Simulation summary

1. α-Al2O3 in R-3c, La on Al's site next to Y on Al's site, charge +2, spin 1, about C1 symmetry, nucleus: O with 3 Al at 1.87 to 2.01 Å and 1 O at 2.11 Å, with the most spin: hybrid DFT (HSE06) isotropic hyperfine interaction with the oxygen-17 nucleus -28.9 MHz, ¹⁷O anisotropic hfi parameter (A∥ − a)/2 -47.8 MHz, quadrupolar coupling constant χ of oxygen-17 -9.66 MHz, asymmetry of the EFG tensor 0.35, ∫(ρ↑ − ρ↓) dV over the atom's Voronoi cell 0.584 electrons, PAW-sphere s spin population of the atom 0.011 electrons
2. HfO2 (hafnia) in Pca2_1, Sr_Hf-F_O, charge 0, spin 1/2, on the O site with 3 Hf at a mean 2.10 Å, about C1 symmetry, nucleus: O with 1 O at 2.07 Å and 4 Hf at 2.17 to 2.33 Å, 2.07 Å from the atom with the most spin: hybrid DFT (HSE06) (remark: this charge is never the stable one; the electron may be partly the host's own) isotropic hyperfine interaction with the oxygen-17 nucleus -77.4 MHz, ¹⁷O anisotropic hfi parameter (A∥ − a)/2 -59.0 MHz, quadrupolar coupling constant χ of oxygen-17 -5.49 MHz, asymmetry of the EFG tensor 0.31, ∫(ρ↑ − ρ↓) dV over the atom's Voronoi cell 0.356 electrons, PAW-sphere s spin population of the atom 0.012 electrons
3. MgO (magnesium oxide) in Fm-3m, Na_Mg-B_Mg, charge -1, spin 1/2, about Cs symmetry, nucleus: O with 5 Mg at 1.95 to 2.05 Å, 2.75 Å from the atom with the most spin, mean of 2 alike: r²SCAN on HSE06 geometries (remark: in a test radical the isotropic part was over 25% off the all-electron value) isotropic hyperfine interaction with the oxygen-17 nucleus -47.4 MHz, ¹⁷O anisotropic hfi parameter (A∥ − a)/2 -4.86 MHz
4. tetragonal germania, point defect Zn_Ge, charge -1, spin 1/2, about D2h symmetry, nucleus: O with 2 Ge at 1.84 to 1.87 Å and 1 Zn at 1.95 Å, 1.95 Å from the atom with the most spin, mean of 4 alike: DD-PBE0 on HSE06 geometries isotropic hyperfine interaction with the oxygen-17 nucleus -37.0 MHz, ¹⁷O anisotropic hfi parameter (A∥ − a)/2 -29.5 MHz, quadrupolar coupling constant χ of oxygen-17 8.76 MHz, ∫(ρ↑ − ρ↓) dV over the atom's Voronoi cell 0.175 electrons
5. HfSiO4 in I41/amd, F on O's site next to Y on Hf's site, charge -1, spin 1/2, about Cs symmetry, nucleus: O with 1 Si at 1.64 Å and 2 Hf at 2.12 to 2.18 Å, 2.88 Å from the atom with the most spin: hybrid DFT (HSE06) (remark: this charge is never the stable one) isotropic hyperfine interaction with the oxygen-17 nucleus -65.7 MHz, ¹⁷O anisotropic hfi parameter (A∥ − a)/2 -7.56 MHz, quadrupolar coupling constant χ of oxygen-17 -2.69 MHz, asymmetry of the EFG tensor 0.76, ∫(ρ↑ − ρ↓) dV over the atom's Voronoi cell 0.068 electrons, PAW-sphere s spin population of the atom 0.007 electrons
6. monoclinic ZrO2 in P21/c, F on O's site next to Mg on Zr's site, charge 0, spin 1/2, on the O site with 3 Zr at a mean 2.09 Å, about C1 symmetry, nucleus: O with 2 Zr at 2.01 to 2.02 Å and 1 Mg at 2.15 Å, 2.73 Å from the atom with the most spin: DD-PBE0 on HSE06 geometries (remark: this charge is never the stable one) isotropic hyperfine interaction with the oxygen-17 nucleus -5.50 MHz, ¹⁷O anisotropic hfi parameter (A∥ − a)/2 -6.35 MHz, quadrupolar coupling constant χ of oxygen-17 1.00 MHz, ∫(ρ↑ − ρ↓) dV over the atom's Voronoi cell 0.035 electrons
7. β-gallium(III) oxide in C2/m, point defect Ag_Ga, charge -1, spin 1/2, on the Ga site with 6 O at a mean 2.00 Å, about C1 symmetry, nucleus: O with 3 Ga at 1.85 to 2.07 Å and 1 Ag at 2.14 Å, 2.14 Å from the atom with the most spin: PBEsol on HSE06 geometries isotropic hyperfine interaction with the oxygen-17 nucleus -46.8 MHz, ¹⁷O anisotropic hfi parameter (A∥ − a)/2 -22.2 MHz, quadrupolar coupling constant χ of oxygen-17 -2.02 MHz, ∫(ρ↑ − ρ↓) dV over the atom's Voronoi cell 0.138 electrons
8. ordered Hf0.5Zr0.5O2 in Pc, H_i-La_Zr, polar orthorhombic phase, Hf and Zr in alternate (001) planes, charge +1, spin 1/2, about C1 symmetry, nucleus: O with 1 O at 2.07 Å, 1 Hf at 2.08 Å, 1 Zr at 2.12 Å and 1 La at 2.31 Å, with the most spin: PBEsol on HSE06 geometries (remark: a lower, rearranged state exists) isotropic hyperfine interaction with the oxygen-17 nucleus -39.2 MHz, ¹⁷O anisotropic hfi parameter (A∥ − a)/2 -69.5 MHz, quadrupolar coupling constant χ of oxygen-17 -6.68 MHz, ∫(ρ↑ − ρ↓) dV over the atom's Voronoi cell 0.434 electrons
9. sinoite (disilicon dinitride oxide), P_Si-Al_Si, charge -1, spin 1/2, about C1 symmetry, nucleus: O with 1 P at 1.61 Å and 1 Al at 1.78 Å, 1.61 Å from the atom with the most spin: PBEsol on HSE06 geometries (remark: this charge is never the stable one) isotropic hyperfine interaction with the oxygen-17 nucleus -75.2 MHz, ¹⁷O anisotropic hfi parameter (A∥ − a)/2 -30.4 MHz, quadrupolar coupling constant χ of oxygen-17 -4.51 MHz, ∫(ρ↑ − ρ↓) dV over the atom's Voronoi cell 0.183 electrons
10. hexagonal lanthana in P-3m1, point defect Mn_La, charge +2, spin 1, about C3v symmetry, nucleus: O with 1 Mn at 1.73 Å and 3 La at 2.46 Å, 1.73 Å from the atom with the most spin: hybrid DFT (HSE06) isotropic hyperfine interaction with the oxygen-17 nucleus -3.78 MHz, ¹⁷O anisotropic hfi parameter (A∥ − a)/2 7.82 MHz, quadrupolar coupling constant χ of oxygen-17 -6.48 MHz, asymmetry of the EFG tensor 0.00, ∫(ρ↑ − ρ↓) dV over the atom's Voronoi cell 0.046 electrons, PAW-sphere s spin population of the atom 0.001 electrons
11. wurtzite ZnO in P63mc, Ag on Zn's site next to Si on Zn's site, charge +2, spin 1/2, about C1 symmetry, nucleus: O with 3 Zn at 1.95 to 1.98 Å and 1 Ag at 2.06 Å, 2.06 Å from the atom with the most spin: DD-PBE0 on HSE06 geometries isotropic hyperfine interaction with the oxygen-17 nucleus -20.0 MHz, ¹⁷O anisotropic hfi parameter (A∥ − a)/2 -25.6 MHz, quadrupolar coupling constant χ of oxygen-17 -2.46 MHz, ∫(ρ↑ − ρ↓) dV over the atom's Voronoi cell 0.152 electrons
12. α-quartz SiO2 in P3221, Hf on Si's site next to S on O's site, charge +1, spin 1/2, about C1 symmetry, nucleus: O with 2 Si at 1.60 to 1.62 Å, 3.05 Å from the atom with the most spin, the lower in isotropic coupling's size of 2 such: DD-PBE0 on HSE06 geometries isotropic hyperfine interaction with the oxygen-17 nucleus -3.00 MHz, ¹⁷O anisotropic hfi parameter (A∥ − a)/2 -3.54 MHz, quadrupolar coupling constant χ of oxygen-17 -5.44 MHz, ∫(ρ↑ − ρ↓) dV over the atom's Voronoi cell 0.019 electrons